Calculated properties

## 4H-silicon carbide (space group No. 186), gold on the silicon site, 4H polytype, charge -1, spin 1, on the hexagonal site of Si, about Cs symmetry, nucleus: Au with 4 C at 2.13 to 2.14 Å, part of the defect and with the most spin
DD-PBE0 on HSE06 geometries results
remark: transition-metal guests' couplings missed their lab check; the ground state is unsure; the orbital term is left out, and may be large
isotropic part of the ¹⁹⁷Au hyperfine tensor: -56.9 MHz
¹⁹⁷Au anisotropic hyperfine coupling b (A_∥ = a + 2b): -11.0 MHz